DFT results

| crystal | space group | case | method | density of states within about 0.4 eV of the Fermi level [states/eV per atom] |
|---|---|---|---|---|
| Rh3Sn4 | P-1, #2 | - | BEEF-vdW | 0.525 |
| PdNi2S4 | I41/amd, #141 | neutral Ni-on-Pd antisite defect, cell size N_atoms = 28 | TPSS | 0.591 |